Relaxed structures from a DFT study of N in place of O at the head-to-tail 90° domain wall on (101) in tetragonal PbTiO3

They can include metastable forms and reference structures, such as a clean host or a free molecule. Learned potentials proposed many of the starting structures, and made any amorphous part.

The defect with the wall at one place (NO155Pb52Ti52, charge -1), relaxed in r2SCAN+rVV10:
260
Lattice="5.7218 7.7498 0 -5.7218 7.7498 0 3.1135 -0.0001 37.0891" pbc="T T T"
O 1.327 1.938 0.38
O -1.521 5.813 0.435
O 1.327 5.813 0.38
O 4.201 5.813 0.435
O -1.521 9.688 0.435
O 1.327 9.688 0.38
O 4.201 9.688 0.435
O 1.327 13.563 0.38
O -0.072 3.875 1.803
O 5.649 7.75 1.803
O -0.072 7.75 1.803
O -0.073 11.625 1.803
Ti -0.265 1.938 2.066
Ti -0.264 5.813 2.066
Ti -0.265 9.688 2.066
Ti -0.265 13.563 2.066
Pb 2.494 3.875 2.2
Pb -3.228 7.75 2.2
Pb 2.494 7.751 2.2
Pb 2.494 11.625 2.2
O 1.276 1.937 3.239
O 1.277 5.813 3.238
O 1.276 9.688 3.239
O 1.276 13.562 3.239
O -1.586 5.812 3.253
O 4.135 5.813 3.253
O -1.586 9.688 3.253
O 4.136 9.688 3.253
O 2.59 3.875 4.655
O -3.131 7.75 4.655
O 2.59 7.75 4.655
O 2.591 11.625 4.656
Ti -3.375 5.813 4.933
Ti 2.346 5.813 4.933
Ti -3.375 9.687 4.933
Ti 2.346 9.688 4.933
Pb -0.63 3.875 5.053
Pb 5.091 7.75 5.054
Pb -0.63 7.751 5.053
Pb -0.631 11.625 5.054
O 1.033 1.937 6.103
O -1.818 5.812 6.098
O 1.032 5.812 6.101
O 3.903 5.812 6.099
O -1.819 9.688 6.099
O 1.033 9.688 6.103
O 3.903 9.687 6.099
O 1.033 13.562 6.104
O -0.516 3.874 7.521
O 5.205 7.75 7.522
O -0.516 7.75 7.521
O -0.517 11.625 7.522
Ti -0.765 1.938 7.798
Ti -0.764 5.812 7.796
Ti -0.765 9.687 7.798
Ti -0.765 13.562 7.799
Pb 1.981 3.873 7.927
Pb -3.741 7.749 7.931
Pb 1.981 7.752 7.927
Pb 1.981 11.626 7.931
O 0.797 1.937 8.96
O -2.077 5.812 8.966
O 0.799 5.812 8.954
O 3.643 5.812 8.969
O -2.078 9.687 8.968
O 0.797 9.688 8.96
O 3.644 9.687 8.968
O 0.796 13.562 8.962
O 2.092 3.875 10.382
O 2.092 7.75 10.382
O -3.63 7.75 10.387
O 2.092 11.624 10.387
Ti 1.848 1.938 10.668
Ti 1.848 5.812 10.661
Ti 1.848 9.687 10.668
Ti 1.846 13.562 10.672
Pb -1.131 3.877 10.798
Pb -1.131 7.748 10.798
Pb 4.591 7.753 10.796
Pb -1.13 11.622 10.796
O 0.529 1.932 11.831
O -2.318 5.812 11.821
O 0.522 5.812 11.816
O 3.405 5.812 11.828
O -2.315 9.693 11.826
O 0.529 9.692 11.831
O 3.406 9.681 11.827
O 0.528 13.563 11.838
O -1.024 3.868 13.248
O -1.025 7.756 13.247
O -1.015 11.63 13.25
O 4.706 7.745 13.25
Ti -1.245 5.813 13.543
Ti 4.477 5.812 13.531
Ti -1.249 9.69 13.54
Ti 4.472 9.684 13.54
Pb 1.48 3.889 13.663
Pb 1.48 7.737 13.662
Pb -4.229 7.758 13.662
Pb 1.493 11.617 13.662
O 0.291 5.812 14.65
O 0.307 1.927 14.691
O -2.571 5.812 14.72
O 3.145 5.812 14.702
O -2.572 9.681 14.704
O 0.308 9.696 14.69
O 3.149 9.694 14.705
O 0.304 13.562 14.703
O 1.616 3.862 16.081
O -4.065 7.753 16.112
O 1.617 7.763 16.08
O 1.656 11.622 16.112
Ti 1.473 1.941 16.399
Ti 1.543 5.814 16.446
Ti 1.474 9.685 16.398
Ti 1.488 13.563 16.39
Pb -1.482 3.881 16.489
Pb 4.196 3.928 16.506
Pb -1.482 7.749 16.489
Pb 4.195 7.7 16.506
O -2.73 5.812 17.53
O -2.741 9.714 17.535
O 2.98 9.661 17.535
O 0.127 1.957 17.604
O 0.081 5.812 17.592
N 3.001 5.812 17.594
O 0.126 9.668 17.603
O 0.158 13.563 17.605
O 4.431 3.859 18.998
O -1.344 7.749 18.953
O 4.43 7.767 18.998
O 4.378 11.627 18.954
Ti -1.14 5.815 19.189
Ti 4.538 5.815 19.2
Ti -1.152 9.685 19.222
Ti 4.571 9.694 19.223
Pb 1.807 3.913 19.3
Pb -3.947 7.733 19.337
Pb 1.806 7.724 19.302
Pb 1.775 11.647 19.337
O 3.038 1.933 20.401
O 0.187 5.814 20.392
O 3.061 5.814 20.441
O 5.921 5.813 20.402
O 0.171 9.672 20.422
O 3.037 9.693 20.402
O 5.892 9.704 20.423
O 3.033 13.564 20.39
O 1.706 3.882 21.824
O 1.706 7.747 21.825
O 7.417 7.754 21.806
O 1.696 11.623 21.806
Ti 1.948 13.564 22.047
Ti 1.955 1.949 22.053
Ti 1.957 5.814 22.08
Pb 4.938 7.744 22.15
Ti 1.956 9.68 22.054
Pb -0.789 3.875 22.16
Pb -0.79 7.754 22.161
Pb -0.784 11.634 22.15
O 0.382 5.814 23.243
O 6.105 5.814 23.24
O 0.386 9.688 23.242
O 6.108 9.69 23.242
O 3.248 13.564 23.246
O 3.254 1.935 23.251
O 3.254 5.814 23.278
O 3.254 9.693 23.252
O 4.795 3.875 24.668
O -0.929 7.75 24.664
O 4.795 7.752 24.668
O 4.793 11.627 24.664
Ti -0.664 5.814 24.911
Ti 5.057 5.814 24.908
Ti -0.661 9.69 24.906
Ti 5.061 9.687 24.906
Pb 2.321 3.873 25.022
Pb -3.402 7.751 25.015
Pb 2.321 7.754 25.023
Pb 2.32 11.626 25.015
O 3.485 1.937 26.09
O 0.636 5.814 26.103
O 3.487 5.814 26.096
O 6.358 5.814 26.101
O 0.636 9.688 26.102
O 3.485 9.69 26.09
O 6.358 9.69 26.102
O 3.483 13.564 26.088
O 2.181 3.876 27.519
O 2.181 7.751 27.519
O 7.901 7.75 27.516
O 2.179 11.626 27.516
Ti 2.446 1.937 27.763
Ti 2.446 5.813 27.766
Ti 2.446 9.689 27.763
Ti 2.444 13.563 27.763
Pb -0.294 3.875 27.876
Pb -0.294 7.751 27.876
Pb 5.427 7.751 27.874
Pb -0.295 11.626 27.874
O 0.871 5.813 28.942
O 6.592 5.813 28.94
O 0.871 9.689 28.941
O 6.593 9.688 28.941
O 3.746 1.937 28.953
O 3.746 5.813 28.957
O 3.746 9.69 28.953
O 3.745 13.563 28.952
O 5.293 3.876 30.369
O -0.428 7.75 30.369
O 5.293 7.751 30.369
O 5.294 11.625 30.368
Ti -0.166 5.813 30.621
Ti 5.555 5.813 30.621
Ti -0.166 9.688 30.621
Ti 5.556 9.688 30.621
Pb 2.817 3.875 30.734
Pb -2.905 7.75 30.734
Pb 2.817 7.751 30.734
Pb 2.817 11.626 30.734
O 3.984 1.938 31.796
O 1.141 5.813 31.805
O 3.984 5.813 31.796
O 6.862 5.813 31.804
O 1.141 9.688 31.804
O 3.984 9.688 31.796
O 6.863 9.688 31.804
O 3.984 13.563 31.796
O 2.686 3.875 33.222
O 2.686 7.75 33.222
O 8.408 7.75 33.222
O 2.686 11.625 33.222
Ti 2.932 1.938 33.48
Ti 2.932 5.813 33.48
Ti 2.932 9.688 33.48
Ti 2.932 13.563 33.48
Pb 0.198 3.875 33.589
Pb 0.197 7.75 33.589
Pb 5.919 7.75 33.589
Pb 0.197 11.625 33.589
O 1.369 5.813 34.647
O 7.09 5.813 34.647
O 1.369 9.688 34.647
O 7.091 9.688 34.647
O 4.248 1.938 34.663
O 4.248 5.813 34.663
O 4.248 9.688 34.663
O 4.248 13.563 34.663
O 5.775 3.875 36.057
O 0.053 7.75 36.057
O 5.775 7.75 36.057
O 5.775 11.625 36.057
Ti 0.227 5.813 36.334
Ti 5.948 5.813 36.334
Ti 0.227 9.688 36.334
Ti 5.948 9.687 36.334
Pb 3.201 3.875 36.422
Pb -2.52 7.75 36.422
Pb 3.201 7.75 36.422
Pb 3.201 11.625 36.422

The defect with the wall at one place (NO155Pb52Ti52, charge -1), relaxed in r2SCAN+rVV10:
260
Lattice="5.7218 7.7498 0 -5.7218 7.7498 0 2.8701 -0.0001 37.0891" pbc="T T T"
O 1.335 1.938 0.376
O -1.513 5.813 0.432
O 1.334 5.813 0.376
O 4.208 5.813 0.432
O -1.514 9.688 0.432
O 1.335 9.688 0.376
O 4.208 9.688 0.432
O 1.335 13.563 0.376
O -0.066 3.875 1.8
O -0.066 7.75 1.8
O 5.656 7.75 1.8
O -0.066 11.625 1.8
Ti -0.257 1.938 2.064
Ti -0.257 5.813 2.064
Ti -0.257 9.688 2.064
Ti -0.257 13.563 2.064
Pb 2.503 3.875 2.2
Pb -3.219 7.75 2.2
Pb 2.503 7.751 2.2
Pb 2.503 11.626 2.2
O 1.282 1.938 3.237
O -1.58 5.813 3.249
O 1.282 5.813 3.236
O 4.142 5.813 3.25
O -1.58 9.688 3.25
O 1.282 9.688 3.236
O 4.142 9.688 3.25
O 1.282 13.563 3.237
O 2.595 3.875 4.654
O -3.127 7.75 4.654
O 2.595 7.751 4.654
O 2.595 11.625 4.654
Ti -3.372 5.813 4.934
Ti 2.35 5.813 4.933
Ti -3.371 9.688 4.933
Ti 2.35 9.688 4.933
Pb -0.626 3.875 5.054
Pb -0.626 7.75 5.054
Pb 5.096 7.75 5.056
Pb -0.626 11.625 5.056
O 1.036 1.938 6.102
O -1.816 5.813 6.097
O 1.035 5.813 6.101
O 3.906 5.813 6.098
O -1.816 9.688 6.098
O 1.036 9.688 6.102
O 3.906 9.688 6.098
O 1.036 13.563 6.103
O -0.517 3.875 7.521
O -0.517 7.751 7.521
O 5.205 7.75 7.522
O -0.517 11.625 7.522
Ti -0.766 1.938 7.8
Ti -0.766 5.813 7.799
Ti -0.766 9.687 7.8
Ti -0.767 13.563 7.801
Pb 1.979 3.874 7.931
Pb -3.743 7.749 7.935
Pb 1.979 7.752 7.931
Pb 1.979 11.626 7.935
O 0.794 1.937 8.961
O -2.079 5.813 8.968
O 0.796 5.813 8.957
O 3.64 5.813 8.967
O -2.081 9.688 8.968
O 0.794 9.688 8.961
O 3.641 9.688 8.968
O 0.793 13.563 8.963
O 2.084 3.876 10.384
O -3.637 7.751 10.39
O 2.084 7.75 10.384
O 2.084 11.625 10.39
Ti 1.839 1.939 10.672
Ti 1.839 5.813 10.666
Ti 1.839 9.687 10.672
Ti 1.838 13.563 10.676
Pb -1.139 3.877 10.806
Pb -1.139 7.748 10.806
Pb 4.584 7.753 10.801
Pb -1.138 11.622 10.801
O 0.521 1.933 11.836
O -2.328 5.813 11.826
O 0.515 5.813 11.823
O 3.396 5.813 11.827
O -2.325 9.693 11.828
O 0.521 9.692 11.835
O 3.396 9.683 11.829
O 0.519 13.563 11.841
O -1.044 3.87 13.255
O 4.69 7.747 13.253
O -1.043 7.756 13.255
O -1.032 11.629 13.252
Ti 4.457 5.813 13.535
Ti -1.271 9.691 13.547
Ti 4.451 9.685 13.547
Ti -1.268 5.813 13.552
Pb 1.464 3.889 13.675
Pb 1.464 7.737 13.675
Pb -4.247 7.761 13.671
Pb 1.475 11.615 13.671
O 0.281 1.929 14.702
O -2.597 5.813 14.721
O 0.27 5.813 14.668
O 3.122 5.813 14.694
O -2.6 9.686 14.702
O 0.281 9.697 14.702
O 3.122 9.69 14.703
O 0.283 13.563 14.708
O 1.574 3.867 16.095
O -4.103 7.757 16.127
O 1.574 7.759 16.095
O 1.619 11.619 16.127
Ti 1.412 1.941 16.412
Ti 1.412 9.685 16.412
Ti 1.433 13.563 16.393
Pb -1.544 3.875 16.509
Pb 4.132 3.926 16.521
Ti 1.457 5.813 16.458
Pb 4.132 7.7 16.521
Pb -1.544 7.752 16.509
O -2.769 5.813 17.548
O 0.081 1.96 17.608
O 0.034 5.813 17.6
N 2.956 5.813 17.609
O -2.778 9.725 17.556
O 0.081 9.667 17.607
O 2.943 9.651 17.556
O 0.119 13.563 17.602
O -1.413 7.751 18.953
O 4.376 7.766 19.002
O -1.346 11.61 19.002
O 4.309 11.625 18.954
Ti -1.381 5.813 19.209
Ti 4.262 5.813 19.194
Ti -1.396 9.683 19.234
Ti 4.327 9.694 19.235
Pb 1.458 3.882 19.316
Pb 1.458 7.747 19.317
Pb 7.117 7.697 19.331
Pb 1.395 11.679 19.331
O 2.876 1.952 20.42
O 0.028 5.813 20.383
O 5.796 5.813 20.377
O 0.013 9.662 20.409
O 2.876 9.674 20.42
O 5.734 9.714 20.409
O 2.883 13.564 20.41
O 2.898 5.814 20.464
O 1.484 3.882 21.816
O 1.483 7.745 21.816
O 7.203 7.757 21.801
O 1.481 11.619 21.801
Ti 1.722 1.944 22.047
Ti 1.723 9.683 22.047
Ti 1.714 13.563 22.036
Ti 1.721 5.813 22.074
Pb -1.029 3.873 22.16
Pb 4.7 7.741 22.151
Pb -1.029 7.753 22.16
Pb -1.022 11.635 22.151
O 0.151 5.813 23.237
O 5.874 5.813 23.23
O 0.155 9.687 23.235
O 5.877 9.69 23.235
O 3.011 13.563 23.246
O 3.018 1.937 23.253
O 3.017 5.813 23.279
O 3.019 9.69 23.253
O 4.562 3.875 24.658
O -1.162 7.75 24.656
O 4.563 7.751 24.658
O 4.559 11.626 24.657
Ti -0.9 5.813 24.907
Ti 4.821 5.813 24.904
Ti -0.897 9.69 24.901
Ti 4.825 9.687 24.901
Pb 2.085 3.872 25.018
Pb -3.639 7.749 25.01
Pb 2.085 7.754 25.017
Pb 2.083 11.627 25.01
O 3.252 1.938 26.086
O 0.401 5.813 26.096
O 3.255 5.813 26.093
O 6.124 5.813 26.093
O 0.402 9.687 26.095
O 3.252 9.688 26.086
O 6.124 9.689 26.095
O 3.25 13.563 26.085
O 1.946 3.875 27.513
O 1.946 7.751 27.513
O 7.667 7.75 27.51
O 1.945 11.626 27.51
Ti 2.21 1.937 27.759
Ti 2.211 5.813 27.762
Ti 2.21 9.689 27.758
Ti 2.208 13.563 27.759
Pb -0.53 3.875 27.873
Pb -0.53 7.751 27.873
Pb 5.191 7.751 27.871
Pb -0.531 11.625 27.872
O 3.511 1.937 28.948
O 0.635 5.813 28.936
O 6.357 5.813 28.935
O 0.636 9.689 28.935
O 3.511 9.689 28.948
O 6.358 9.687 28.935
O 3.51 13.563 28.948
O 3.51 5.813 28.952
O 5.059 3.875 30.363
O -0.663 7.75 30.363
O 5.059 7.751 30.362
O 5.059 11.625 30.363
Ti -0.402 5.813 30.617
Ti 5.318 5.813 30.616
Ti -0.403 9.688 30.616
Ti 5.319 9.688 30.616
Pb 2.58 3.875 30.731
Pb -3.142 7.75 30.731
Pb 2.58 7.751 30.731
Pb 2.58 11.625 30.731
O 3.749 1.938 31.791
O 0.905 5.813 31.799
O 3.749 5.813 31.792
O 6.627 5.813 31.798
O 0.905 9.688 31.799
O 3.749 9.688 31.791
O 6.627 9.688 31.799
O 3.749 13.563 31.791
O 2.451 3.875 33.217
O 2.45 7.75 33.217
O 8.172 7.75 33.216
O 2.45 11.625 33.216
Ti 2.696 1.938 33.476
Ti 2.696 5.813 33.476
Ti 2.695 9.688 33.476
Ti 2.695 13.563 33.476
Pb -0.039 3.875 33.586
Pb -0.039 7.75 33.586
Pb 5.683 7.75 33.586
Pb -0.039 11.625 33.586
O 1.133 5.813 34.642
O 6.855 5.813 34.642
O 1.133 9.688 34.642
O 6.855 9.688 34.642
O 4.013 1.938 34.658
O 4.012 5.813 34.659
O 4.013 9.688 34.658
O 4.012 13.563 34.658
O 5.539 3.875 36.052
O -0.183 7.75 36.052
O 5.539 7.75 36.052
O 5.539 11.625 36.052
Ti -0.009 5.813 36.332
Ti 5.713 5.813 36.332
Ti -0.008 9.688 36.332
Ti 5.713 9.688 36.332
Pb 2.967 3.875 36.42
Pb -2.755 7.75 36.42
Pb 2.967 7.75 36.42
Pb 2.967 11.625 36.42

The defect with the wall at one place (NO155Pb52Ti52, charge -1), relaxed in r2SCAN+rVV10:
260
Lattice="5.7218 7.7498 0 -5.7218 7.7498 0 2.6089 -0.0001 37.0891" pbc="T T T"
O 1.319 1.937 0.375
O -1.53 5.812 0.431
O 1.319 5.812 0.375
O 4.192 5.812 0.431
O -1.53 9.687 0.431
O 1.319 9.687 0.375
O 4.192 9.687 0.431
O 1.319 13.562 0.375
O -0.083 3.875 1.799
O 5.639 7.75 1.799
O -0.082 7.75 1.799
O -0.083 11.625 1.799
Ti -0.275 1.938 2.061
Ti -0.275 5.813 2.061
Ti -0.275 9.688 2.061
Ti -0.275 13.562 2.061
Pb 2.486 3.875 2.195
Pb -3.236 7.75 2.195
Pb 2.486 7.75 2.195
Pb 2.486 11.625 2.195
O 1.265 1.938 3.235
O -1.597 5.813 3.248
O 1.265 5.813 3.235
O 4.125 5.813 3.248
O -1.597 9.687 3.248
O 1.265 9.688 3.235
O 4.125 9.688 3.248
O 1.265 13.563 3.235
O 2.577 3.875 4.652
O -3.145 7.75 4.653
O 2.577 7.75 4.653
O 2.577 11.625 4.653
Ti -3.391 5.813 4.93
Ti 2.331 5.813 4.929
Ti -3.391 9.688 4.93
Ti 2.331 9.688 4.93
Pb -0.646 3.876 5.05
Pb -0.646 7.75 5.049
Pb 5.076 7.751 5.05
Pb -0.646 11.625 5.05
O 1.017 1.938 6.1
O -1.835 5.813 6.096
O 1.017 5.813 6.099
O 3.887 5.813 6.096
O -1.835 9.688 6.096
O 1.017 9.688 6.1
O 3.887 9.688 6.096
O 1.017 13.563 6.101
O -0.534 3.875 7.52
O -0.534 7.751 7.52
O 5.187 7.75 7.52
O -0.535 11.626 7.52
Ti -0.785 1.939 7.796
Ti -0.785 5.813 7.795
Ti -0.785 9.688 7.796
Ti -0.785 13.563 7.796
Pb 1.961 3.874 7.925
Pb -3.761 7.75 7.929
Pb 1.961 7.752 7.925
Pb 1.961 11.627 7.929
O 0.777 1.937 8.959
O -2.097 5.813 8.966
O 0.779 5.813 8.955
O 3.622 5.813 8.964
O -2.098 9.688 8.966
O 0.777 9.689 8.959
O 3.624 9.689 8.966
O 0.776 13.563 8.961
O 2.073 3.876 10.381
O -3.649 7.751 10.386
O 2.073 7.751 10.381
O 2.073 11.626 10.386
Ti 1.828 1.939 10.665
Ti 1.829 5.814 10.659
Ti 1.828 9.688 10.665
Ti 1.828 13.563 10.669
Pb -1.148 3.878 10.8
Pb -1.148 7.749 10.8
Pb 4.575 7.755 10.793
Pb -1.147 11.622 10.793
O 0.512 1.934 11.832
O -2.336 5.814 11.825
O 0.508 5.814 11.82
O 3.389 5.814 11.821
O -2.334 9.692 11.825
O 0.512 9.693 11.831
O 3.387 9.685 11.825
O 0.511 13.564 11.837
O 4.69 7.748 13.245
O -1.032 11.629 13.245
O -1.042 3.871 13.251
O -1.042 7.756 13.251
Ti -1.272 5.814 13.544
Ti 4.453 5.814 13.522
Ti -1.276 9.693 13.538
Ti 4.446 9.685 13.538
Pb 1.463 3.89 13.667
Pb 1.463 7.738 13.667
Pb -4.25 7.762 13.664
Pb 1.472 11.616 13.663
O 0.282 1.927 14.696
O -2.594 5.814 14.716
O 0.275 5.814 14.664
O 3.124 5.814 14.68
O -2.598 9.686 14.697
O 0.282 9.701 14.695
O 3.124 9.692 14.697
O 0.284 13.564 14.703
O 1.566 3.867 16.093
O -4.106 7.756 16.126
O 1.566 7.761 16.093
O 1.616 11.622 16.126
Ti 1.373 1.941 16.402
Ti 1.396 5.814 16.446
Ti 1.373 9.687 16.402
Ti 1.396 13.564 16.385
Pb -1.594 3.866 16.514
Pb 4.08 7.692 16.531
Pb -1.594 7.762 16.514
Pb -1.642 11.685 16.531
O 0.063 1.956 17.59
O -2.784 5.814 17.558
O 0.015 5.814 17.59
N 2.923 5.815 17.604
O -2.794 9.72 17.57
O 0.063 9.672 17.59
O 2.928 9.658 17.57
O 0.099 13.564 17.589
O -1.457 3.874 18.966
O -1.456 7.755 18.966
O 4.32 7.764 19.019
O -1.403 11.614 19.019
Ti -1.608 5.813 19.234
Ti 4.046 5.814 19.215
Pb 1.129 3.884 19.319
Pb 1.129 7.741 19.319
Pb 6.824 7.713 19.327
Ti -1.615 9.69 19.259
Ti 4.107 9.687 19.258
Pb 1.102 11.663 19.327
O -0.105 5.814 20.383
O 5.675 5.814 20.396
O -0.113 9.666 20.405
O 5.609 9.713 20.405
O 2.763 13.564 20.449
O 2.749 1.953 20.46
O 2.751 5.815 20.497
O 2.749 9.675 20.46
O 1.286 3.882 21.83
O 1.285 7.746 21.83
O 7.011 7.759 21.82
O 1.289 11.618 21.82
Ti 1.463 13.563 22.039
Ti 1.478 1.944 22.055
Ti 1.487 5.813 22.069
Ti 1.478 9.682 22.055
Pb -1.288 3.879 22.175
Pb -1.288 7.745 22.175
Pb 4.444 7.744 22.164
Pb -1.277 11.63 22.165
O -0.077 5.813 23.242
O 5.651 5.813 23.241
O -0.071 9.689 23.244
O 5.651 9.689 23.243
O 2.791 1.941 23.265
O 2.79 5.814 23.287
O 2.791 9.686 23.265
O 2.786 13.563 23.253
O 4.325 3.876 24.66
O -1.401 7.751 24.657
O 4.325 7.75 24.659
O 4.321 11.625 24.657
Ti -1.145 5.813 24.907
Ti 4.574 5.813 24.91
Ti -1.144 9.689 24.906
Ti 4.578 9.686 24.906
Pb 1.837 3.873 25.011
Pb -3.885 7.746 25.002
Pb 1.837 7.752 25.01
Pb 1.837 11.629 25.002
O 3.01 1.938 26.091
O 0.157 5.813 26.097
O 3.014 5.813 26.098
O 5.88 5.813 26.097
O 0.157 9.687 26.099
O 3.01 9.687 26.091
O 5.879 9.689 26.098
O 3.008 13.563 26.088
O 1.694 3.875 27.515
O 7.415 7.75 27.512
O 1.693 7.75 27.515
O 1.693 11.625 27.512
Ti 1.957 1.936 27.758
Ti 1.957 5.813 27.761
Ti 1.956 9.689 27.758
Ti 1.955 13.562 27.757
Pb -0.783 3.874 27.871
Pb -0.783 7.75 27.871
Pb 4.939 7.75 27.871
Pb -0.783 11.624 27.871
O 0.379 5.812 28.938
O 6.101 5.813 28.937
O 0.38 9.688 28.937
O 6.102 9.687 28.937
O 3.254 13.562 28.95
O 3.255 1.937 28.951
O 3.254 5.813 28.955
O 3.254 9.688 28.951
O 4.796 3.875 30.363
O -0.926 7.75 30.363
O 4.796 7.75 30.363
O 4.796 11.625 30.363
Ti -0.666 5.812 30.615
Ti 5.055 5.812 30.615
Ti -0.666 9.687 30.615
Ti 5.055 9.687 30.614
Pb 2.317 3.874 30.727
Pb -3.405 7.749 30.727
Pb 2.317 7.75 30.727
Pb 2.317 11.625 30.727
O 3.483 1.937 31.791
O 0.639 5.812 31.8
O 3.483 5.812 31.792
O 6.361 5.812 31.799
O 0.639 9.687 31.8
O 3.483 9.687 31.791
O 6.361 9.687 31.8
O 3.483 13.562 31.791
O 2.179 3.875 33.216
O 2.179 7.75 33.216
O 7.9 7.75 33.215
O 2.179 11.625 33.215
Ti 2.424 1.937 33.473
Ti 2.423 5.812 33.473
Ti 2.423 9.687 33.473
Ti 2.423 13.562 33.472
Pb -0.31 3.875 33.582
Pb -0.31 7.75 33.582
Pb 5.412 7.75 33.582
Pb -0.31 11.625 33.582
O 0.859 5.812 34.641
O 6.581 5.812 34.641
O 0.859 9.687 34.641
O 6.581 9.687 34.641
O 3.738 1.937 34.658
O 3.738 5.812 34.658
O 3.738 9.687 34.658
O 3.738 13.562 34.658
O 5.262 3.875 36.051
O -0.46 7.75 36.051
O 5.262 7.75 36.051
O 5.262 11.625 36.051
Ti -0.284 5.812 36.328
Ti 5.437 5.812 36.328
Ti -0.284 9.687 36.328
Ti 5.438 9.687 36.328
Pb 2.693 3.875 36.415
Pb -3.029 7.75 36.415
Pb 2.693 7.75 36.415
Pb 2.693 11.625 36.415
